{"compound": "SrLaTeSe", "space_group": "R3m", "system": "neutral tellurium vacancy (V_Te), relative to the pure elements, supercell of 28 atoms", "method": "PET-OMat-S (machine-learned potential)", "formation enthalpy [eV]": 4.11}
{"compound": "MgAu5Al", "space_group": "P4/mmm", "system": "Cu substituting for Au (12-fold site), 1 in 20", "method": "r2SCAN", "a-axis lattice constant [angstrom]": 4.218, "lattice parameter c [angstrom]": 6.925, "average bond length at the dopant site (12 nearest neighbors) [angstrom]": 2.880, "volumetric strain based on volume per atom [%]": -1.011}
{"compound": "Sr2SnO4", "space_group": "Fddd", "method": "AM05", "cell volume per atom [Å^3/atom]": 17.8}
{"compound": "ordered Rb0.5K0.5SnBi", "space_group": "P3m1", "system": "tellurium at the bismuth position (Te_Bi) (site 2 of 2), 1 in every 8 substituted", "method": "r2SCAN", "remark": "doubtful", "ΔE_sub [eV]": -0.22}
{"compound": "ordered LiSn0.5Ge0.5S2", "space_group": "Cm", "system": "neutral sulfur vacancy (V_S) (site 1 of 3), supercell size: 32 atoms", "method": "HSE06", "theoretical largest eigenvalue gap in the neighborhood of the Fermi level [eV]": 2.444, "theoretical HOMO-LUMO gap [eV]": 2.444}
{"compound": "ordered Hf0.375Zr0.625N", "space_group": "R-3m", "system": "fluorine at the nitrogen position (F_N) (next to 3 Hf and 3 Zr), 1 in every 16 substituted", "method": "HSE06", "ΔE_sub [eV]": 0.91}
{"compound": "LiAs", "space_group": "P21/c", "system": "neutral H interstitial, 32-atom cell, Li-rich", "method": "SG4", "formation enthalpy [eV]": 1.05}
{"compound": "Ti4InC2P", "space_group": "P-6m2", "system": "tantalum at the titanium position (Ta_Ti) (site 2 of 2), 1 in every 16 substituted", "method": "r²SCAN+D3(BJ)-ATM", "ΔE_sub [eV]": 0.27}
{"compound": "Fe6BSi2", "space_group": "P31m", "method": "N12", "electronic density of states near the Fermi level (within about 0.4 eV) [states/eV per atom]": 0.786, "spin polarization near the Fermi level [%]": -41.73, "largest atomic spin magnetic moment [Bohr magnetons]": 2.082}
{"compound": "YScO4", "space_group": "Cm", "method": "TM", "remark": "doubtful: it includes the strain energy of another functional's geometry", "ΔE_f [eV/atom]": -3.04}
{"compound": "(11-20) InCrO2 surface", "space_group": "R-3m", "system": "9.0 Å thick", "method": "PBEsol", "magnetic moment per atom [Bohr magnetons per atom]": 0.66}
{"compound": "(11-20) IrZnIn2 surface", "space_group": "P6_3/mmc", "system": "11.1 Å thick", "method": "PBEsol", "electronic density of states near the Fermi level (within about 0.2 eV) [states/eV per atom]": 0.386}